Simulation summary

The recoil ejection of OSiF3 from the surface of α-cristobalite SiO2(101) with 4.9 F per nm², then modified (O replaced by 2 F: 3.7 per nm²) (kick along the outward normal to the group OSiF3 as a whole, which has 1 O-Si bond to the surface and whose O lies 2.54 Å below the highest atom, 1.63 nm² cell at 0 K, one trajectory after a recoil of 13.1 eV) was studied in r²SCAN molecular dynamics, where its largest slab-atom displacement at the moment the ejected OSiF3 comes clear equals 2.28 Å. The recoil ejection of GeHSiCl3 from the surface of Si0.5Ge0.5(100)-(2×1), with one H on each dimer atom, then modified (added HCl: 3.3 per nm²) (kick along the outward normal to the group GeHSiCl3 as a whole, which has 1 Ge-Ge and 1 Ge-Si bonds to the surface and whose Ge lies 3.46 Å below the highest atom, 1.22 nm² cell at 0 K, one trajectory after a recoil of 9.963 eV) was studied in r²SCAN molecular dynamics, where its largest slab-atom displacement at the moment the ejected GeHCl3Si comes clear equals 0.56 Å.